1. Si(100)-(2×1), with one H on each dimer atom, then modified (added HCl: 3.4 per nm²), recoil ejection of Cl from the surface, kick along the outward normal to the Cl atom, which has 1 Cl-Si bond to the surface and is outermost, 1.18 nm² cell at 0 K, one trajectory after a recoil of 4.685 eV: r2SCAN molecular dynamics largest displacement in the slab (as the Cl3Si comes clear) 0.59 Å